Calculated properties

FeMnSi2 (P2_1), (021) surface; DFT-r2SCAN; surface energy σ 1.9 J/m^2
Ti2SeS3 (C2/m); r2SCAN+rVV10; K0 40 GPa
In3LiSe4 (Pm-3m); DFT-r2SCAN; average volume per atom 23 Å^3/atom
Cd2PCl (I-42d), (101) surface; DFT-r2SCAN; surface energy σ 0.3 J/m^2